Computed values

## Ni2O(PO4) in I41/amd
a test of r2SCAN+U's magnetic order (no splitting calculated) results
remark: not an altermagnet
average altermagnetic spin splitting (HSE06): 0.000 eV

## tetragonal FeCr2O4
a test of r2SCAN+U's magnetic order (no splitting calculated) results
average altermagnetic spin splitting (HSE06): 0.000 eV

## rhombohedral BiFeO3 in R3c
HSE06 results
average altermagnetic spin splitting (HSE06): 0.056 eV

## MnGe2O6 in P42/mnm
a test of r2SCAN's magnetic order (no splitting calculated) results
remark: not an altermagnet
average altermagnetic spin splitting (HSE06): 0.000 eV

## V3O4 in Fmmm
a test of r2SCAN+U's magnetic order (no splitting calculated) results
remark: not an altermagnet
average altermagnetic spin splitting (HSE06): 0.000 eV

## LaFeN2 in I-42d
HSE06 results
average altermagnetic spin splitting (HSE06): 0.069 eV

## Ca3Mn2Si4O14 in C2/c
a test of r2SCAN+U's magnetic order (no splitting calculated) results
remark: not an altermagnet
average altermagnetic spin splitting (HSE06): 0.000 eV